Calculated properties

compound, system, theory, remark, result
gaseous InMe2(acac), name: (acetylacetonato)dimethylindium, ωB97M-V without VV10//ωB97X-D3(BJ), not checked against measurements, electronic contribution to the mean static polarizability 19.7 Å^3
third transition state in the aqueous cleavage of the Si-N bond of Si(OSi(OH)3)(OH)2-NHSiH3 (a cluster model of nitride with silica on it) by HF2⁻, "3 further explicit waters, etchant at 1 mol/L, associative path; at this point: Si-N breaks", B3LYP-D4/C-PCM, -, Si–N distance to the leaving group 2.475 Å; magnitude of the unstable-mode frequency 144 1/cm
a-InGaZnO (In:Ga:Zn = 4:2:3), "O atom (bonded to 3 In and 1 Zn; 3.06 Å from the defect) at interstitial H (charge +1; as a hydroxyl; nearest metals Ga at 2.4 Å, In at 2.7 Å, Ga at 2.8 Å, In at 2.8 Å and In at 2.8 Å)", r2SCAN meta-GGA, "not checked against measurements; a learned potential made the glass; without the cell's charged background, about 0.2 eV higher per unit of positive charge; with the core hole its sign may differ", initial-state O 1s core-level binding energy shift relative to the O average in the defect-free film 0.09 eV; defect-induced initial-state shift in the O 1s binding energy of the same atom 0.17 eV
clean (110) surface of tungsten, "inhibitor layer of hexanethiol (bound by HexSH → C6H13S* + ½ H2), 1.48 nm² periodic slab model", optB88-vdW//r2SCAN+rVV10, r2SCAN+rVV10 missed its lab check on layers' densities and losses, reaction energy per added molecule from 0 to 0.7 per nm² -2.78 eV; reaction energy per added molecule from 0.7 to 1.3 per nm² -2.98 eV; reaction energy per added molecule from 1.3 to 2 per nm² -2.88 eV; reaction energy per added molecule from 2 to 2.7 per nm² -2.89 eV; reaction energy per added molecule from 2.7 to 3.4 per nm² -2.54 eV; reaction energy per added molecule from 3.4 to 4 per nm² -3.05 eV